DFT results

Compound, Case, Theory, Electronic density of states near the Fermi level (within about 0.2 eV) [states/eV per atom], Spin polarization near the Fermi level [%], Maximum spin magnetic moment on a single atom [μ_B]
FeNiB, "(010) film, about 8 Å thick ({100} on the underlying tetragonal axes), with Co for the outermost Fe", DFT (r2SCAN), 0.481, -50.98, 2.454